Simulation summary

Crystal & Space group & Method & Result \\
\hline
yttrium titanium niobium oxide YTiNbO6 & P2_1/c, no. 14 & r2SCAN meta-GGA & theoretical density 5.12 g/cm³; formation energy with respect to competing phases 7 meV per atom; cohesive energy per atom 7.00 eV/atom \\
AgPb2Cu2V3O12 & I4_1/a, no. 88 & r²SCAN+U & theoretical density 6.37 g/cm³; formation energy with respect to competing phases 25 meV per atom \\
iron manganese silicide Fe2MnSi & Fm-3m, no. 225 & r2SCAN meta-GGA & theoretical density 7.49 g/cm³; formation energy with respect to competing phases 85 meV per atom; cohesive energy per atom 4.49 eV/atom; DOS(E_F) 0.58 per eV per atom \\
KV4O10F & Cm & r2SCAN meta-GGA & theoretical density 2.87 g/cm³; formation energy with respect to competing phases 36 meV per atom; cohesive energy per atom 5.58 eV/atom \\
CrTiO2N & P-1, no. 2 & r2SCAN meta-GGA & theoretical density 4.83 g/cm³; cohesive energy per atom 6.01 eV/atom \\
AlHf6O9N3 & R3, no. 146 & r2SCAN meta-GGA & theoretical density 9.90 g/cm³; formation energy with respect to competing phases 54 meV per atom; cohesive energy per atom 7.48 eV/atom \\
ordered In0.75Ga0.25N & I-42m, no. 121 & r2SCAN meta-GGA & theoretical density 6.76 g/cm³; formation energy with respect to competing phases 33 meV per atom; cohesive energy per atom 3.85 eV/atom \\
Cu2TaNbO6 & C2/m & r²SCAN+U & theoretical density 5.98 g/cm³; formation energy with respect to competing phases 30 meV per atom \\
Cs9Pt3In5 & P-6m2 & r2SCAN meta-GGA & theoretical density 3.16 g/cm³; formation energy with respect to competing phases 11 meV per atom; cohesive energy per atom 2.35 eV/atom; DOS(E_F) 0.59 per eV per atom \\
lanthanum yttrium scandium oxide La6Y5ScO18 & P2_1/c, no. 14 & r2SCAN meta-GGA & theoretical density 5.96 g/cm³; formation energy with respect to competing phases 21 meV per atom; cohesive energy per atom 7.08 eV/atom \\
nickel gallium silicide NiGaSi & F-43m, no. 216 & r2SCAN meta-GGA & theoretical density 6.26 g/cm³; formation energy with respect to competing phases 23 meV per atom; cohesive energy per atom 4.41 eV/atom; DOS(E_F) 0.30 per eV per atom \\
Hf-Ir-Be-In compound Hf2Ir5Be2In & P4/mbm, no. 127 & r2SCAN meta-GGA & theoretical density 16.57 g/cm³; formation energy with respect to competing phases -5 meV per atom; cohesive energy per atom 6.66 eV/atom; DOS(E_F) 0.28 per eV per atom \\
Zn3GeP2Se2 & P-4m2, no. 115 & r²SCAN+rVV10 & theoretical density 4.82 g/cm³; formation energy with respect to competing phases 25 meV per atom; cohesive energy per atom 3.23 eV/atom \\
KLaP2S6 & P2_1/c, no. 14 & r²SCAN+rVV10 & theoretical density 2.99 g/cm³; formation energy with respect to competing phases -33 meV per atom; cohesive energy per atom 4.28 eV/atom \\
praseodymium silver oxide PrAgO2 & R-3m, no. 166 & r²SCAN+rVV10 & theoretical density 6.20 g/cm³ \\
Ta5As4Se & P-6m2, no. 187 & r2SCAN meta-GGA & theoretical density 12.25 g/cm³; formation energy with respect to competing phases 62 meV per atom; cohesive energy per atom 5.98 eV/atom; DOS(E_F) 0.30 per eV per atom \\